Computed values

Task: estimate the G0W0 with the Bethe-Salpeter equation (from r2SCAN) result for NaBaTeF [P4/nmm, tetragonal].
Answer: calculated optical band gap (G0W0-BSE) 4.06 eV, energy of the lowest-lying direct excitonic state at the G₀W₀+BSE level 4.06 eV and first singlet exciton binding energy using G0W0 levels 0.42 eV

Task: estimate the r2SCAN meta-GGA result for AlP2O5N [Fmm2, orthorhombic].
Answer: formation energy per atom -2.3 eV atom⁻¹

Q: What does DFT (PBE) give for cubic Cs3Sb [Fm-3m, cubic]?
A: The formation energy per atom is -0.3 eV atom⁻¹.

Q: What does r2SCAN+D3 give for GdCuS2 [P21/c, monoclinic]?
A: The maximum local magnetic moment is 6.97 μB, the magnetization is 0.00 T and the min(E_non-FM) − EFM is -1 meV per magnetic atom.